DFT results

* ZrO2 [P42/nmc], Ti on Zr's site: hybrid DFT (HSE06) (remark: this charge state isn't settled) dNN(Ti–O) at q = -3 2.11 angstrom, magnitude of the Ti displacement from its lattice site for defect charge -3 0.26 angstrom